Simulation summary

Formula, Space group, System, Method, Remark, Result
amorphous In-Ga-Zn oxide (In:Ga:Zn = 5:1:3), -, "O atom (bonded to 2 In, 1 Ga and 1 Zn; 2.85 Å from the defect) at an O vacancy holding one H (charge +1; as H on metal; the missing O was bonded to 3 In and 1 Ga; nearest metals Ga at 1.8 Å, In at 2.2 Å, In at 2.3 Å, In at 2.3 Å and In at 3.4 Å)", DFT-r2SCAN, such values missed their lab check; a learned potential made the glass, nuclear quadrupole coupling constant C_Q of ¹⁷O 2.65 MHz; EFG asymmetry parameter η 0.59
beta-Si3N4, P63/m, "complex of the nitrogen vacancy and a carbon substitutional on nitrogen, charge -1, spin 1/2, on the N site with 3 Si at a mean 1.73 Å and the N site with 3 Si at a mean 1.74 Å, about Cs symmetry, nucleus: N with 3 Si at 1.72 to 1.78 Å, 4.55 Å from the atom with the most spin", DFT-HSE06, -, principal component of A(¹⁴N) with the smallest absolute value 15.3 MHz; ¹⁴N HFC principal value A_ii (second largest in magnitude) 15.4 MHz; principal ¹⁴N hyperfine coupling constant of largest magnitude 22.9 MHz; core-polarization correction to the ¹⁴N Fermi-contact hyperfine coupling -2.17 MHz
"layered hexagonal Ga0.75Sc0.25N doped with 8.33 cat% Al, held flat", -, "fully relaxed, single Ga32Sc12Al4N48 SQS", DFT-r2SCAN, -, lattice parameter a 3.415 angstrom; cell length c 4.558 angstrom
"aqueous conversion of [Hf(C2H3O2)(OH)4(H2O)]⁻ (octahedral, singlet, ligand bound by 1 carboxyl O) to [Hf(C2H3O2)(OH)4]⁻ (octahedral, singlet, ligand bound by 2 carboxyl O)", -, "balanced by liquid water; ligand, in any protonation state: acetate", LC-ωPBE-D3(BJ)/SMD//B3LYP-D4 with no outer waters, not checked against measurements, standard Gibbs free energy change at 25 °C -1.8 kJ mol⁻¹
isolated slab with 6 metal-atom layers built from bulk P42/nmc Hf0.5Zr0.5O2 in the (001) orientation, -, "clean film at a biaxial strain of -3%, Hf planes alternating with Zr planes, indexed to a 3.6 × 3.6 × 5.2 Å bulk cell", r2SCAN+rVV10, not checked against measurements, mean cation–O bond length for 2-coordinate O at the surface 2.00 angstrom; mean QTAIM charge of surface O with 2 nearest-neighbour cations -1.26 e; mean cation–O bond length for 4-coordinate O at the surface 2.21 angstrom; mean QTAIM charge of surface O with 4 nearest-neighbour cations -1.32 e
Co, P63/mmc, "free-standing 0.98 nm diameter [2-1-10] nanowire, 18 atoms/cell", r2SCAN on rescaled PBEsol geometries, not checked against measurements, per-atom excess energy E_exc vs. bulk (0 K) 0.705 eV/atom; surface excess energy based on nominal area at 0 K 2.64 J/m^2
the gas-phase reaction Zr(CH3O)(MeCp)2(CH3) → Zr(HCHO)(MeCp)2 + CH4, -, -, PBE0-D3(BJ), not checked against measurements, "heat of reaction, ΔH, at 298 K 81.4 kJ mol⁻¹; ΔS_reaction (T = 298 K, P = 1 bar) 114 J/(mol K)"
substitutional Cl on Cu sites at the (101)[010] symmetric tilt grain boundary of θ-phase CuAl2, -, "X_Cu substitutional at the GB, distance to GB plane 1.8 Å, one X atom per 0.92 nm²", DFT-r2SCAN, not checked against measurements; a lower structure of the clean boundary exists; the solute relaxes over 1 Å off that site, E_seg relative to a substitutional site in bulk CuAl2 (negative if bound) -0.84 eV
gas-phase dissociation InMe2(OSiH3)⁻ → InMe(OSiH3)⁻ + CH3, -, -, ωB97M-V//ωB97X-D3(BJ), not checked against measurements, energy change on dissociation at 0 K 1.40 eV
Ti(CH3)Cl2* → TiCl2* + CH3* on the Si-terminated C49-TiSi2(021) surface (a < c < b), -, -, optB88-vdW//rev-vdW-DF2, the same calculation in rev-vdW-DF2 missed its lab check; the surface itself rearranges, transition-state energy relative to the adsorbed reactant 0.23 eV
cubic diamond (C), -, "substitutional niobium dopant, lowest-energy configuration for each charge state", DFT-r2SCAN, -, "lowest principal value of the force dipole tensor at defect charge q = +1, Fermi level at the top of the valence band (positive when it dilates the crystal) 19.4 eV; elastic dipole tensor, middle principal component, q = +1, E_F at VBM, positive if the defect expands the lattice 53.3 eV; largest principal elastic dipole component, q = +1, Fermi level referenced to and set at the VBM (positive sign for lattice dilation) 53.3 eV"
C-type Y2O3, -, selenium substitutional on oxygen, r2SCAN with HSE06 band edges + a polaron self-interaction correction, a charge may not be stable; such peaks were too low in GaN, emission peak energy for radiative electron capture in charge state +1 2.51 eV
"a-Si3N4 (4.3 NH2/nm², 4.3 NH/nm²) vs. a-SiO2 (4.1 OH/nm²)", -, "initial uptake of tricarbonyl(trimethylenemethane)ruthenium after the inhibitor acetylacetone (enol) (100 Pa; a layer with a one-molecule gap in each cell wherever it stays), gas-phase precursor at a pressure of 10 Pa", transition-state theory on optB88-vdW//r2SCAN+rVV10 (no better than guessing on published processes), "r2SCAN+rVV10 missed its lab check on sticking probabilities; first steps on ideal surfaces, not a film's selectivity; one patch of a glass that a learned potential made; the limits are for a further step that takes 1 s or no time; the reference surface relaxed to a lower form; the slab has a lower form; this approach missed its lab check on selectivity", lower bound on log₁₀(r_Si3N4/r_SiO2) at 250 °C -9.4; lower bound on log₁₀(r_Si3N4/r_SiO2) at 350 °C -7.6; upper end of the estimated range of log10 of the Si3N4-to-SiO2 uptake rate ratio at 250 °C -7.2; upper end of the estimated range of log10 of the Si3N4-to-SiO2 uptake rate ratio at 350 °C -3.7
4H-SiC, -, "complex of a fluorine substitutional on carbon and a boron substitutional on silicon, polytype 4H, total charge Q = 0, local symmetry Cs", RPBE at r2SCAN's lattice, -, ⟨d(B–C)⟩ over 3 C neighbors of the defect B 1.644 angstrom; F-Si bond distance at the defect site 1.664 angstrom
cubic Sc2O3, -, "complex of the oxygen vacancy and a fluorine substitutional on oxygen, lowest-energy configuration for each charge state", DFT-r2SCAN, not checked against measurements, relaxation volume in charge state 0 2.6 Å³
protonolysis reaction RhH(CO)4(g) + HI(g) → RhI(CO)4(g) + H2(g), -, -, ωB97M-V//ωB97X-D3(BJ), -, Eckart tunneling correction factor for the highest transition state at 100 °C 1.1; Eckart tunneling correction factor for the highest transition state at 200 °C 1.1; Eckart tunneling correction factor for the highest transition state at 300 °C 1.1; Eckart tunneling correction factor for the highest transition state at 400 °C 1
Cu2O(100) with 5.6 bridging OH per nm² (a model of copper's native oxide), -, "reaction SiMe2(NMe2)2 → SiMe2(NMe2)* + NMe2* (with further changes of bonds; SiMe2(NMe2)2 = bis(dimethylamino)dimethylsilane), 1.43 nm² cell", HSE06-D3(BJ)//r2SCAN+rVV10, r2SCAN+rVV10 missed its lab check on barriers; the saddle covers only part of the step, activation energy from the adsorbed state 1.64 eV; E_TS relative to the separated reactants 0.54 eV
w-AlN:Y with Y at 33.3% of cation sites, -, "(0001) film, +3% epitaxial strain, one Al32Y16N48 SQS supercell, single-domain state", DFT-PBEsol, not checked against measurements, "e33 2.73 C/m²; e31 -0.64 C/m²; e15 -0.21 C/m²; piezoelectric stress constant e31,f of a clamped thin film -2.34 C/m²"
extra O atom at an interstitial site near the amorphous HfO2/amorphous InGaZnO4 interface, -, "3.9 Å from interface 1 in a-HfO2, coordinated by 3 Hf and 1 O in the +2 charge state and by 3 Hf in the -2 charge state", TASK, one site in one model; not converged with the cell's size; the same calculation in HSE06 missed its lab check, effective correlation energy U for defect charge q = +1 0.97 eV; effective correlation energy U for defect charge q = 0 1.05 eV
"non-crystalline RuO2 skin on Ru(0001) carrying 3.8 OH groups per nm² (native oxide of ruthenium, modelled)", -, "reaction Ru(tmm)(CO)3 → Ru(tmm)(CO)2* + CO* (and then CO leaves to the gas; Ru(tmm)(CO)3 = tricarbonyl(trimethylenemethane)ruthenium), cell footprint 1.57 nm²", optB88-vdW//r2SCAN+rVV10, not checked against measurements; its electronic state is in doubt; one patch of a glass that a learned potential made, "reaction energy with the products still adsorbed and the surface annealed, referenced to the separated reactants -0.58 eV; E(separated products) − E(separated reactants), with the surface annealed 0.68 eV; byproduct desorption energy, E_des 1.26 eV"
gas-phase dissociative electron attachment e⁻ + AlMe(OH2) → Al(OH2) + CH3⁻, -, -, PBE0-D3(BJ)//ωB97X-D3(BJ), not checked against measurements; a structure keeps a stray imaginary mode, minimum energy thermochemically required for the reaction at 0 K 2.95 eV
Pca2_1 HfO2 (100) slab in vacuum (3 cation layers), -, "bulk polarization along c, pristine surfaces", LDA on r2SCAN+rVV10 geometries, not checked against measurements; it may have no barrier to the lower form; only metastable, surface energy per unit area (mean of both faces) 2.57 J/m^2; energy with respect to the bulk monoclinic (P21/c) phase 1398.2 meV per cation; magnitude of the vacuum-level step across the film 0.00 eV
gaseous SnMe3(OH), -, name: hydroxotrimethyltin, ωB97M-V//ωB97X-D3(BJ), not checked against measurements; the ion is at best metastable, electron affinity (adiabatic) -0.40 eV; anion vertical detachment energy 1.05 eV
underdense amorphous InGaZnO4 of density 5.24 g/cm³, -, "O atom (bonded to 1 In, 1 Ga and 1 Zn; 3.32 Å from the defect) at an O vacancy (charge 0; the missing O was bonded to 2 Ga and 1 Zn; nearest metals Ga at 1.6 Å, Ga at 1.7 Å, Zn at 2.6 Å, Ga at 3.3 Å and Zn at 3.5 Å)", HSE06 on r2SCAN geometries, such values missed their lab check; a learned potential made the glass, nuclear quadrupole coupling constant C_Q of ¹⁷O 6.09 MHz